Calculated properties

| formula | symmetry | method | remark | mixing energy relative to In₃Ga and Cu₃Ga in the Pm3̄m structure [meV per atom] |
|---|---|---|---|---|
| InCu₅Ga₂ | I4/mmm | PBEsol | doubtful: the cell and its end members may not have kept one structure | 103.3 |